DFT results

When an O atom (bonded to 1 In, 1 Ga and 2 Zn; to 1 Ga and 2 Zn without the defect; 1.94 Å from the defect) at an O vacancy (charge +2; the missing O was bonded to 2 In and 1 Zn; nearest metals Zn at 2.0 Å, In at 2.1 Å, In at 2.3 Å, Zn at 2.7 Å and Zn at 3.1 Å) in non-crystalline InGaZnO4 is calculated with DFT-r2SCAN (remark: not checked against measurements; a learned potential made the glass; without the cell's charged background, about 0.2 eV higher per unit of positive charge; with the core hole its sign may differ), the initial-state O 1s core-level shift (CLS) from the mean O binding energy in the defect-free film is 0.73 eV and the O 1s BE shift (initial state only, same atom, defective minus pristine) is 0.36 eV.